Relaxed structures from a DFT study of Mg on Si's site at the perfect screw dislocation in Si (Fd-3m)

They can include metastable forms and reference structures, such as a clean host or a free molecule. Learned potentials proposed many of the starting structures, and made any amorphous part.

The defect in the dipole's cell (MgSi575, charge -1, net moment 1 μB), relaxed in r2SCAN:
576
Lattice="20.3435 -18.8596 1.9249 19.8426 18.8596 -1.9245 0 0 15.3992" pbc="T T T"
Si 28.895 9.816 -0.951
Si 13.284 8.962 -0.687
Si 26.661 9.071 -0.72
Si 13.28 6.607 -0.621
Si 24.413 13.007 -0.57
Si 17.768 5.872 -0.454
Si 24.446 5.924 -0.512
Si 19.976 9.037 -0.487
Si 15.505 9.768 -0.549
Si 22.198 9.842 -0.526
Si 15.503 12.125 -0.522
Si 22.19 12.2 -0.482
Si 19.986 6.68 -0.439
Si 17.721 12.931 -0.446
Si 22.251 2.765 -0.283
Si 17.796 3.518 -0.311
Si 17.698 15.287 -0.323
Si 19.91 16.102 -0.297
Si 19.846 18.455 -0.059
Si 26.63 -0.424 0.045
Si 15.737 0.362 -0.023
Si 39.052 0.384 -0.003
Si 13.572 -0.455 0.052
Si 5.595 0.44 0.077
Si 28.73 0.468 0.337
Si 34.426 3.469 0.332
Si 24.628 -3.532 0.407
Si 13.505 -2.813 0.36
Si 5.486 2.784 0.353
Si 32.185 2.652 0.539
Si 11.319 -3.704 0.644
Si 26.842 -2.736 0.558
Si 7.719 3.506 0.606
Si 11.307 -6.022 0.718
Si 7.711 5.881 0.703
Si 29.141 -6.674 0.843
Si 30.008 6.714 0.864
Si 30.008 9.057 0.949
Si 9.054 -6.686 1.045
Si 9.925 9.013 0.973
Si 9.926 6.65 1.052
Si 31.356 -5.9 1.183
Si 27.764 6.007 1.202
Si 12.161 9.759 1.193
Si 31.345 -3.524 1.273
Si 27.664 3.688 1.342
Si 25.548 9.848 1.251
Si 25.545 12.212 1.306
Si 6.763 -2.664 1.377
Si 12.208 2.675 1.352
Si 14.412 5.842 1.351
Si 16.636 6.639 1.445
Si 23.328 6.704 1.422
Si 16.629 8.994 1.39
Si 23.32 9.062 1.383
Si 18.849 9.802 1.437
Si 14.377 12.914 1.385
Si 4.545 -3.489 1.498
Si 33.575 -2.792 1.509
Si 14.429 3.484 1.498
Si 21.108 5.901 1.495
Si 18.839 12.158 1.473
Si 21.057 12.964 1.465
Si 10.287 -0.551 1.603
Si 18.921 2.734 1.648
Si 25.51 2.788 1.597
Si 21.134 3.544 1.631
Si 21.029 15.319 1.598
Si 33.446 -0.436 1.764
Si 23.326 -0.391 1.94
Si 2.194 0.413 1.899
Si 12.407 0.352 1.886
Si 18.991 0.383 1.914
Si 25.487 0.422 1.875
Si 35.677 0.369 1.881
Si 16.784 -0.433 1.961
Si 6.677 -0.34 2.023
Si 19.15 -16.123 2.165
Si 21.363 -15.31 2.193
Si 21.274 -3.547 2.217
Si 16.833 -2.785 2.189
Si 35.612 2.717 2.205
Si 21.343 -12.956 2.326
Si 19.085 -6.706 2.339
Si 14.62 -3.589 2.292
Si 23.483 -2.734 2.267
Si 4.36 3.572 2.279
Si 14.639 -13.025 2.442
Si 16.867 -12.228 2.364
Si 23.562 -12.153 2.405
Si 16.869 -9.867 2.416
Si 23.562 -9.796 2.44
Si 19.091 -9.064 2.379
Si 14.632 -5.943 2.419
Si 21.302 -5.902 2.353
Si 25.786 -6.636 2.519
Si 10.155 -2.774 2.511
Si 12.412 -9.09 2.618
Si 25.782 -8.99 2.58
Si 12.417 -6.743 2.631
Si 28.032 -3.507 2.596
Si 31.106 3.489 2.559
Si 28.023 -5.872 2.71
Si 8.818 2.866 2.653
Si 31.133 5.856 2.702
Si 28.78 0.545 2.842
Si 8.712 0.561 2.929
Si 28.883 9.853 2.919
Si 7.934 -5.865 3.039
Si 11.061 5.847 3.046
Si 32.506 -6.749 3.106
Si 28.875 2.856 3.135
Si 7.945 -3.497 3.154
Si 30.243 -2.774 3.223
Si 11.065 3.481 3.184
Si 13.286 6.632 3.234
Si 26.659 6.721 3.18
Si 13.278 8.994 3.167
Si 26.658 9.079 3.163
Si 15.507 9.773 3.296
Si 22.194 9.835 3.322
Si 15.5 12.127 3.317
Si 24.409 12.997 3.27
Si 34.705 -3.586 3.427
Si 17.761 5.866 3.396
Si 24.436 5.931 3.352
Si 19.98 6.674 3.409
Si 19.972 9.03 3.362
Si 22.187 12.193 3.366
Si 17.716 12.939 3.402
Si 36.918 -2.781 3.536
Si 3.396 -2.721 3.479
Si 15.569 2.696 3.481
Si 17.786 3.51 3.537
Si 24.419 3.576 3.507
Si 17.693 15.296 3.524
Si 22.221 2.763 3.596
Si 19.905 16.105 3.553
Si 26.755 -0.354 3.747
Si 3.243 -0.381 3.812
Si 36.863 -0.425 3.754
Si 15.609 0.354 3.835
Si 32.485 0.362 3.827
Si 39.074 0.384 3.816
Si 19.834 18.456 3.809
Si 13.383 -0.46 3.934
Si 20.097 -0.408 3.872
Si 5.408 0.435 3.893
Si 22.284 0.411 3.852
Si 22.493 -16.096 4.09
Si 18.004 -15.347 4.112
Si 17.949 -3.575 4.13
Si 20.159 -2.76 4.113
Si 30.374 -0.555 4.146
Si 13.491 -2.804 4.21
Si 5.478 2.793 4.201
Si 34.504 3.485 4.215
Si 18 -12.991 4.264
Si 24.686 -12.935 4.332
Si 20.221 -12.186 4.261
Si 20.217 -9.828 4.305
Si 15.752 -6.732 4.331
Si 22.435 -6.665 4.302
Si 17.969 -5.93 4.258
Si 24.632 -3.497 4.254
Si 13.527 -12.249 4.423
Si 15.751 -9.09 4.359
Si 22.439 -9.024 4.35
Si 24.656 -5.858 4.401
Si 26.851 -2.679 4.378
Si 32.278 2.685 4.368
Si 26.909 -12.155 4.506
Si 13.532 -9.894 4.496
Si 26.91 -9.8 4.521
Si 11.259 -3.526 4.459
Si 7.662 3.682 4.491
Si 11.264 -5.899 4.556
Si 7.671 6.001 4.569
Si 29.146 -6.692 4.698
Si 30.014 6.654 4.702
Si 29.139 -9.049 4.769
Si 9.93 9.02 4.825
Si 30.013 9.018 4.772
Si 9.044 -6.651 4.916
Si 9.923 6.663 4.897
Si 31.398 -6.026 5.018
Si 31.409 -3.706 5.088
Si 27.8 5.883 5.057
Si 12.159 9.771 5.07
Si 25.529 9.874 5.105
Si 6.772 -2.697 5.199
Si 12.218 2.647 5.231
Si 27.802 3.506 5.177
Si 14.412 5.83 5.199
Si 16.628 8.997 5.24
Si 23.311 9.066 5.238
Si 25.529 12.228 5.164
Si 14.387 12.895 5.238
Si 4.55 -3.505 5.337
Si 21.098 5.905 5.348
Si 16.635 6.638 5.297
Si 23.316 6.709 5.279
Si 18.85 9.803 5.285
Si 18.841 12.162 5.319
Si 21.062 12.969 5.313
Si 33.595 -2.814 5.36
Si 25.571 2.783 5.417
Si 14.438 3.468 5.353
Si 21.036 15.327 5.444
Si 8.691 0.53 5.451
Si 18.902 2.733 5.503
Si 21.108 3.55 5.494
Si 33.659 -0.452 5.654
Si 6.571 -0.373 5.729
Si 18.967 0.381 5.744
Si 25.682 0.437 5.688
Si 35.826 0.359 5.743
Si 16.778 -0.438 5.766
Si 23.459 -0.379 5.78
Si 2.198 0.412 5.793
Si 12.303 0.322 5.88
Si 19.152 -16.125 5.997
Si 21.369 -15.318 6.032
Si 16.823 -2.788 6.031
Si 14.613 -3.598 6.137
Si 21.287 -3.535 6.07
Si 23.503 -2.722 6.125
Si 35.671 2.701 6.068
Si 4.363 3.572 6.128
Si 21.351 -12.962 6.173
Si 16.876 -12.217 6.215
Si 19.095 -9.056 6.231
Si 19.09 -6.699 6.193
Si 21.31 -5.892 6.204
Si 14.653 -13.017 6.311
Si 23.57 -12.159 6.254
Si 16.873 -9.86 6.27
Si 23.564 -9.803 6.289
Si 14.629 -5.953 6.26
Si 12.403 -9.093 6.442
Si 25.791 -9.021 6.423
Si 12.405 -6.735 6.432
Si 25.785 -6.659 6.362
Si 28.008 -3.508 6.416
Si 8.823 2.752 6.36
Si 31.122 3.481 6.408
Si 10.163 -2.882 6.506
Si 28.01 -5.874 6.551
Si 31.133 5.85 6.565
Si 30.364 -0.583 6.663
Si 10.268 -0.577 6.781
Si 28.892 9.812 6.755
Si 7.914 -5.853 6.905
Si 30.258 -2.89 6.932
Si 11.043 5.842 6.889
Si 32.503 -6.734 7.003
Si 7.913 -3.49 7.038
Si 11.031 3.475 7.007
Si 26.659 6.722 6.986
Si 13.284 8.962 7.013
Si 26.657 9.072 6.982
Si 28.923 2.764 7.115
Si 13.28 6.607 7.079
Si 15.505 9.768 7.15
Si 24.41 13.009 7.133
Si 17.766 5.874 7.25
Si 24.443 5.925 7.192
Si 19.973 9.038 7.216
Si 22.194 9.844 7.177
Si 15.503 12.125 7.176
Si 22.186 12.203 7.22
Si 34.72 -3.618 7.269
Si 3.412 -2.722 7.322
Si 15.582 2.704 7.344
Si 24.459 3.569 7.338
Si 19.985 6.681 7.266
Si 17.721 12.931 7.254
Si 36.923 -2.79 7.395
Si 22.245 2.765 7.428
Si 17.791 3.52 7.398
Si 17.698 15.286 7.377
Si 19.91 16.102 7.402
Si 32.407 0.316 7.534
Si 19.848 18.454 7.643
Si 3.369 -0.378 7.672
Si 20.083 -0.406 7.698
Si 26.672 -0.371 7.729
Si 36.882 -0.439 7.652
Si 15.735 0.362 7.679
Si 22.29 0.411 7.655
Si 39.071 0.381 7.687
Si 13.57 -0.455 7.753
Si 5.594 0.441 7.775
Si 22.497 -16.094 7.94
Si 18.04 -15.342 7.96
Si 17.943 -3.568 7.977
Si 20.154 -2.757 7.958
Si 28.794 0.535 8.003
Si 18.011 -12.988 8.112
Si 20.23 -12.183 8.105
Si 17.964 -5.924 8.107
Si 24.646 -3.508 8.105
Si 13.503 -2.814 8.061
Si 5.484 2.785 8.051
Si 34.533 3.466 8.055
Si 24.69 -12.933 8.19
Si 20.222 -9.827 8.153
Si 15.749 -9.086 8.212
Si 22.443 -9.023 8.198
Si 15.745 -6.728 8.183
Si 22.437 -6.666 8.151
Si 24.66 -5.867 8.247
Si 26.868 -2.699 8.249
Si 32.31 2.648 8.166
Si 13.523 -12.234 8.281
Si 13.521 -9.869 8.346
Si 11.318 -3.703 8.344
Si 7.717 3.506 8.305
Si 26.905 -12.133 8.404
Si 26.908 -9.783 8.398
Si 11.305 -6.022 8.419
Si 7.71 5.88 8.403
Si 29.144 -6.678 8.542
Si 29.144 -9.041 8.62
Si 30.029 6.66 8.575
Si 30.024 9.024 8.631
Si 9.053 -6.687 8.749
Si 9.925 9.012 8.674
Si 9.925 6.648 8.752
Si 31.359 -5.911 8.883
Si 27.774 6.005 8.9
Si 12.161 9.756 8.894
Si 31.355 -3.538 8.973
Si 27.778 3.686 9.002
Si 25.55 9.845 8.956
Si 25.545 12.212 9.007
Si 6.758 -2.656 9.078
Si 12.204 2.676 9.054
Si 14.41 5.843 9.052
Si 16.634 6.643 9.147
Si 23.334 6.704 9.129
Si 16.626 8.999 9.093
Si 23.321 9.062 9.085
Si 18.846 9.804 9.139
Si 14.38 12.906 9.09
Si 4.542 -3.487 9.201
Si 33.601 -2.85 9.189
Si 14.424 3.485 9.2
Si 21.113 5.901 9.199
Si 18.836 12.16 9.175
Si 21.054 12.967 9.168
Si 10.285 -0.549 9.302
Si 25.588 2.795 9.268
Si 21.14 3.544 9.342
Si 21.025 15.321 9.301
Si 33.515 -0.526 9.436
Si 18.925 2.734 9.354
Si 23.345 -0.382 9.635
Si 2.195 0.413 9.599
Si 12.404 0.353 9.586
Si 18.991 0.383 9.616
Si 25.513 0.434 9.568
Si 35.719 0.35 9.576
Si 16.784 -0.433 9.661
Si 6.672 -0.335 9.725
Si 19.186 -16.124 9.841
Si 21.387 -15.307 9.878
Si 21.281 -3.542 9.915
Si 16.832 -2.786 9.889
Si 35.724 2.703 9.896
Si 21.349 -12.953 10.024
Si 19.089 -6.703 10.038
Si 14.62 -3.591 9.991
Si 23.492 -2.726 9.965
Si 4.359 3.572 9.979
Si 16.882 -12.224 10.063
Si 23.566 -12.15 10.103
Si 16.874 -9.865 10.119
Si 23.566 -9.793 10.139
Si 19.096 -9.06 10.078
Si 14.631 -5.946 10.119
Si 21.307 -5.896 10.051
Si 14.659 -13.03 10.153
Si 25.791 -6.632 10.218
Si 10.153 -2.772 10.21
Si 31.217 3.451 10.222
Si 12.414 -9.092 10.323
Si 25.785 -8.987 10.279
Si 12.416 -6.744 10.33
Si 28.043 -3.501 10.29
Si 28.027 -5.868 10.406
Si 8.813 2.867 10.354
Si 31.168 5.828 10.425
Si 28.817 0.566 10.524
Si 8.709 0.561 10.63
Si 28.891 9.85 10.598
Si 7.93 -5.857 10.734
Si 11.059 5.847 10.746
Si 32.507 -6.753 10.809
Si 28.967 2.868 10.832
Si 7.942 -3.491 10.851
Si 30.253 -2.776 10.919
Si 11.061 3.481 10.885
Si 13.284 6.632 10.935
Si 26.687 6.707 10.895
Si 13.277 8.994 10.87
Si 26.671 9.069 10.86
Si 15.504 9.776 11.002
Si 22.194 9.836 11.022
Si 15.496 12.132 11.029
Si 24.409 12.997 10.969
Si 34.709 -3.599 11.137
Si 17.761 5.867 11.095
Si 24.458 5.929 11.052
Si 19.981 6.674 11.109
Si 19.972 9.031 11.061
Si 22.187 12.193 11.066
Si 17.714 12.938 11.107
Si 36.921 -2.789 11.242
Si 3.392 -2.719 11.182
Si 15.568 2.697 11.181
Si 17.784 3.51 11.236
Si 24.49 3.575 11.2
Si 17.689 15.295 11.233
Si 22.27 2.767 11.289
Si 19.901 16.106 11.259
Si 26.785 -0.34 11.438
Si 32.554 0.26 11.445
Si 3.239 -0.379 11.516
Si 36.871 -0.435 11.467
Si 15.608 0.355 11.535
Si 22.299 0.415 11.548
Si 39.078 0.381 11.522
Si 19.827 18.457 11.52
Si 13.382 -0.46 11.633
Si 20.108 -0.403 11.569
Si 5.404 0.437 11.596
Si 22.493 -16.096 11.79
Si 18.078 -15.346 11.792
Si 17.954 -3.571 11.829
Si 20.165 -2.756 11.81
Si 30.405 -0.552 11.82
Si 13.491 -2.803 11.909
Si 32.483 2.528 11.905
Si 5.471 2.795 11.906
Si 34.601 3.471 11.851
Si 18.011 -12.99 11.966
Si 24.686 -12.935 12.032
Si 20.229 -12.181 11.96
Si 20.223 -9.824 12.004
Si 22.444 -9.019 12.049
Si 15.756 -6.729 12.031
Si 22.44 -6.66 12.001
Si 17.973 -5.926 11.957
Si 24.642 -3.489 11.95
Si 13.545 -12.246 12.128
Si 15.758 -9.086 12.061
Si 24.662 -5.852 12.099
Si 26.863 -2.67 12.071
Si 26.909 -12.155 12.206
Si 13.54 -9.891 12.2
Si 26.91 -9.8 12.22
Si 11.259 -3.524 12.157
Si 7.657 3.683 12.193
Si 11.266 -5.897 12.253
Si 7.669 6.001 12.269
Si 29.145 -6.691 12.397
Si 30.053 6.683 12.429
Si 29.138 -9.048 12.468
Si 9.928 9.022 12.525
Si 30.015 9.035 12.451
Si 9.046 -6.653 12.598
Si 9.922 6.664 12.598
Si 31.397 -6.025 12.719
Si 31.407 -3.706 12.791
Si 27.846 5.883 12.775
Si 12.157 9.774 12.771
Si 25.536 9.87 12.8
Si 6.771 -2.695 12.898
Si 12.216 2.647 12.93
Si 27.907 3.5 12.937
Si 14.411 5.829 12.898
Si 16.628 8.996 12.941
Si 23.317 9.064 12.934
Si 25.532 12.224 12.859
Si 4.55 -3.505 13.037
Si 21.104 5.905 13.044
Si 16.634 6.637 12.996
Si 23.323 6.706 12.974
Si 18.85 9.803 12.985
Si 18.842 12.16 13.02
Si 14.38 12.908 12.95
Si 21.063 12.969 13.014
Si 33.594 -2.819 13.071
Si 25.645 2.783 13.126
Si 14.436 3.467 13.052
Si 21.037 15.326 13.145
Si 8.691 0.53 13.151
Si 18.914 2.734 13.194
Si 21.126 3.55 13.179
Si 33.647 -0.459 13.362
Si 6.57 -0.372 13.429
Si 18.973 0.383 13.439
Si 25.706 0.433 13.391
Si 35.813 0.359 13.446
Si 16.782 -0.435 13.463
Si 23.474 -0.373 13.475
Si 2.192 0.412 13.5
Si 12.303 0.322 13.579
Si 19.16 -16.128 13.709
Si 21.373 -15.32 13.739
Si 16.827 -2.784 13.728
Si 14.617 -3.593 13.834
Si 21.292 -3.532 13.768
Si 23.509 -2.719 13.822
Si 35.651 2.701 13.774
Mg 31.001 3.459 13.769
Si 4.355 3.572 13.836
Si 21.35 -12.963 13.875
Si 16.876 -12.219 13.917
Si 19.099 -9.054 13.929
Si 19.094 -6.696 13.891
Si 21.313 -5.89 13.902
Si 14.656 -13.028 14.016
Si 23.569 -12.16 13.954
Si 16.88 -9.858 13.971
Si 23.563 -9.804 13.989
Si 14.633 -5.945 13.959
Si 12.409 -9.083 14.142
Si 25.79 -9.021 14.122
Si 12.41 -6.729 14.128
Si 25.784 -6.66 14.062
Si 28.003 -3.507 14.118
Si 8.823 2.752 14.06
Si 28.008 -5.873 14.249
Si 10.164 -2.883 14.204
Si 30.332 -0.571 14.348
Si 31.152 5.943 14.318
Si 10.268 -0.578 14.481
Si 7.917 -5.86 14.596
Si 30.251 -2.879 14.627
Si 11.043 5.843 14.588
Si 32.5 -6.731 14.706
Si 7.916 -3.496 14.732
Si 11.031 3.475 14.707
Si 26.662 6.721 14.683
Si 34.705 -3.599 14.993
Si 3.413 -2.722 15.022
Si 15.585 2.703 15.039
Si 28.855 2.7 15.021
Si 24.468 3.567 15.025
Si 36.913 -2.784 15.103
Si 32.356 0.357 15.214
Si 22.294 0.412 15.35
Si 3.37 -0.378 15.373
Si 20.087 -0.402 15.394
Si 36.859 -0.433 15.361
Si 22.486 -16.094 15.654
Si 18.024 -15.348 15.672
Si 17.949 -3.559 15.675
Si 20.159 -2.751 15.656
Si 18.004 -12.994 15.815
Si 20.223 -12.189 15.807
Si 17.973 -5.912 15.806
Si 24.688 -12.933 15.892
Si 20.217 -9.834 15.853
Si 15.766 -9.059 15.908
Si 22.436 -9.032 15.898
Si 15.757 -6.709 15.881
Si 22.428 -6.678 15.851
Si 24.647 -5.884 15.947
Si 13.521 -12.187 15.977
Si 13.548 -9.839 16.041
Si 26.903 -12.133 16.105
Si 26.907 -9.782 16.098
Si 29.143 -9.038 16.32
